DFT results

compound	space group	case	theory	remark	⁹¹Zr anisotropic hyperfine coupling constant b (A∥ = a + 2b) [MHz]
monoclinic ZrO2	P21/c	Sc_Zr-Nb_Zr associate, charge -1, spin 1/2, about C1 symmetry, nucleus: Zr with 7 O at 2.04 to 2.29 Å, 3.41 Å from the atom with the most spin	PBEsol on HSE06 geometries	hardly checked against measurements for such a metal; the isotropic part lacks core polarization	0.94